{"compound": "bare a-HfO2", "system": "reaction Hf(NMe2)4 → Hf(NMe2)3* + NMe2* (dissociative adsorption), in-plane supercell area of 1.19 nm²", "method": "r2SCAN+rVV10", "remark": "this method missed its lab check on barriers; a higher saddle may lie on the way; one patch of a glass that a learned potential made; the saddle covers only a later part of the step; the saddle may be that of another motion", "activation barrier (from the start of the path) [eV]": 0.93, "transition-state energy (relative to the separated reactants) [eV]": -3.05, "reverse barrier [eV]": 0.11}
{"compound": "Al3Cu2", "space_group": "P-3m1", "system": "Al_Cu–V_Cu defect complex", "method": "r2SCAN", "remark": "not checked against measurements", "binding energy (positive if they attract) (Cu vacancy and Al on Cu's site) [eV]": 0.18}